DFT (r2SCAN) predicts that hexagonal La3NiAl3Si2 (P-62m) has a zz component of the Si electric-field-gradient tensor in its principal axis system of -5.28 ×10²¹ V/m² and an EFG asymmetry parameter η at the Si site of 0.00.
DFT (r2SCAN) predicts that trigonal Cs3CaSn2F9 (P-3m1) has an electron effective mass of 1.40 m₀.
r2SCAN+rVV10 gives tetragonal Rb4US5 (I4) an enthalpy of formation of -1.4 eV per atom.
r2SCAN+rVV10 predicts that monoclinic C16H14Cl2O3 (P21) has an energy above the convex hull of 199 meV/atom, a cohesion energy of 5.00 eV per atom and a D_calc of 1.61 g/cm³.